We ran r2SCAN+rVV10 on the (010) surface of lithium platinate (Li$_2$PtO$_3$) [C2/m] (9.0 Å thick layer) and found that its WF is 5.31 eV.

When Ge substituting for Ga (site 2 of 6) in a sheet of Ga6Te5Se (1 in 18) is calculated with r²SCAN (remark: doubtful), the WF is 4.24 eV.

When a thin film exposing the (10$\bar{1}$1) face of Ti$_3$In$_2$ (~8 Å slab cut parallel to the {411} planes of the cubic parent structure) is calculated with GGA-PBEsol, the WF is 4.17 eV.

When CaScNi$_2$Al$_4$ (010) [Amm2] (10.0 Å thick layer) is calculated with r²SCAN, the WF is 4.05 eV.

When TaIr$_5$ (010) [Cmmm] (11.6 Å thick layer) is calculated with vdW-DF-cx, the WF is 5.20 eV.

When Fe$_8$Sn (100) [I4/mmm] (11.3 Å thick layer) is calculated with GGA-PBEsol (remark: doubtful), the WF is 4.03 eV.

We ran GGA-PBEsol on Rh$_4$CoNi$_5$ (110) [C2/m] (10.5 Å thick layer) and found that its WF is 4.87 eV.

We ran GAM on MgNiSn$_2$ (100) [Cmmm] (6.9 Å thick layer) and found that its WF is 4.03 eV.

We ran GGA-PBEsol on Y$_5$RuAg$_4$ (101) [P4/mmm] (10.3 Å thick layer) and found that its WF is 3.47 eV.

When a sheet of W2STe3 [Pm] (2 layers) is calculated with LDA (remark: doubtful), the WF is 4.49 eV.

We ran r2SCAN+rVV10 on a two-dimensional crystal of Zr$_2$TiTe$_6$ [C2/m] (number of layers: 1) and found that its WF is 4.98 eV.

We ran AM05 on the (110) surface of Ba4CaZn [P4/mmm] (8.7 Å film) and found that its WF is 0.71 eV.

We ran HSE06 on Ti$_2$V$_3$Si$_4$ (010) [P2$_1$/c] (6.4 Å thick layer) and found that its WF is 3.84 eV.

When a thin film exposing the (11$\bar{2}$0) face of CoNiCu$_3$ (~7 Å thick, outermost Co replaced by Ru) is calculated with GGA-PBEsol, the WF is 4.52 eV.

When a neutral Nb-on-Cr antisite defect (Nb$_{\mathrm{Cr}}$) in a sheet of NbCr$_2$Se$_6$ (calculated in a cell of 27 atoms) is calculated with HSE06 (remark: doubtful: this k-mesh is coarse for a metal), the WF is 5.51 eV.

When La$_2$Y$_3$ (11$\bar{2}$0) [R$\bar{3}$m] (5.4 Å thick layer) is calculated with GGA-PBEsol, the WF is 2.88 eV.